With DFT (PBEsol), we obtain for the (010) surface of BaVS3 (barium vanadium sulfide) [Cmc21] (slab thickness = 5.7 Å) a surface formation energy of 0.36 J/m^2.
With DFT (PBEsol), we obtain for the Y4PdCu2Zn (11-20) surface [R-3m] (slab thickness = 9.8 Å) a surface formation energy of 1.17 J/m^2.
With HSE12s, we obtain for the Sn4SbAs2 (101) surface [I-42m] (slab thickness = 15.7 Å) (remark: doubtful: it includes the strain energy of another functional's geometry) a surface formation energy of 0.44 J/m^2.
With HSEsol, we obtain for the FePdNi4 (110) surface [C2/m] (slab thickness = 12.8 Å) (remark: doubtful: it includes the strain energy of another functional's geometry) a surface formation energy of 2.05 J/m^2.
Calculations on the YZn2Sn2 (001) surface [Cmcm] (slab thickness = 8.6 Å) with r2SCAN meta-GGA (remark: doubtful: it includes the strain energy of another functional's geometry) yield a surface formation energy of 0.87 J/m^2.
With r2SCAN+D3(BJ)-ATM, we obtain for the (100) surface of HfTiCu [P4/nmm] (7.6 Å film) a surface formation energy of 2.47 J/m^2.
Calculations on the (110) surface of Co2Si (dicobalt silicide) [Pnma] (slab thickness = 5.8 Å) with MACE-MPA-0 (machine-learned potential) yield a surface formation energy of 2.45 J/m^2.
With r2SCAN+SOC, we obtain for the (001) surface of TiTa5W6 [Immm] (6.8 Å film) a surface formation energy of 3.11 J/m^2.
With r2SCAN+rVV10, we obtain for the BaCo2Ga5 (100) surface [Immm] (slab thickness = 8.1 Å) a surface formation energy of 1.33 J/m^2.
With DFT (PBEsol), we obtain for the Ba2CaS3 (100) surface [Immm] (slab thickness = 4.3 Å) a surface formation energy of 0.55 J/m^2.
With r2SCAN meta-GGA, we obtain for the FeCoPt4Ni2 (100) surface [I4/mmm] (slab thickness = 9.5 Å) (remark: doubtful: it includes the strain energy of another functional's geometry) a surface formation energy of 2.27 J/m^2.
Calculations on the YBiO4 (010) surface [C2/c] (slab thickness = 11.0 Å) with MACE-MPA-0+D3(BJ) (machine-learned potential) yield a surface formation energy of 1.44 J/m^2.
Calculations on the PdCu3Ga3 (0001) surface [P63/m] (slab thickness = 4.2 Å) with r2SCAN meta-GGA yield a surface formation energy of 1.04 J/m^2.
Calculations on the AlB2P2As (100) surface [I-4m2] (slab thickness = 8.6 Å) with HSE12 (remark: doubtful: it includes the strain energy of another functional's geometry) yield a surface formation energy of 1.24 J/m^2.
Calculations on the HfZrTi2As2 (100) surface [I4mm] (slab thickness = 5.6 Å) with PET-OMAD-S (machine-learned potential) yield a surface formation energy of 1.92 J/m^2.
With r2SCAN meta-GGA, we obtain for the CdHg4Se3Te2 (100) surface [Imm2] (slab thickness = 8.9 Å) a surface formation energy of 0.18 J/m^2.
Calculations on the (110) surface of ScNbO4 (scandium niobate) [C2/c] (slab thickness = 9.0 Å) with r2SCAN meta-GGA yield a surface formation energy of 1.04 J/m^2.
Calculations on the (010) surface of Cr5Fe3 [Cmmm] (7.9 Å film) with r2SCAN meta-GGA (remark: doubtful: the reference from which the result counts may be unsound) yield a surface formation energy of 2.58 J/m^2.
With DFT (PBEsol), we obtain for the (110) surface of Ag3Cu2 [I4/mmm] (5.9 Å film) a surface formation energy of 1.29 J/m^2.
With vdW-DF3-opt2, we obtain for the Zn2In3 (100) surface [P4/mbm] (slab thickness = 7.2 Å) (remark: doubtful: it includes the strain energy of another functional's geometry) a surface formation energy of 0.54 J/m^2.
With BEEF-vdW, we obtain for the Ti5Co (10-10) surface [P63/mmc] (slab thickness = 4.7 Å) (remark: doubtful: it includes the strain energy of another functional's geometry) a surface formation energy of 1.85 J/m^2.
Calculations on the Pt2CuIn4 (10-11) surface [R-3m] (slab thickness = 11.0 Å) with DFT (PBEsol) yield a surface formation energy of 0.85 J/m^2.
With r2SCAN meta-GGA, we obtain for the Ta4VMn5 (101) surface [P4/mmm] (slab thickness = 8.8 Å) a surface formation energy of 3.75 J/m^2.
Calculations on the LaAu3As2 (010) surface [P-1] (slab thickness = 14.1 Å) with r2SCAN meta-GGA (remark: doubtful: it includes the strain energy of another functional's geometry) yield a surface formation energy of 0.44 J/m^2.